Simulation summary

5-fold site on the ScF$_{3}$(100) surface, reaction Sc(C2H5)2* + F* → Sc vacancy + ScF(C2H5)2(g) at a top Sc atom (originally bonded to 5 F), simulation cell with a 1.62 nm² cross-section parallel to the surface | r2SCAN+rVV10 (remark: not checked against measurements; includes a rearrangement of the surface; the vacancy's form may be peculiar to r2SCAN+rVV10) | desorption energy of the etching product 5.29 eV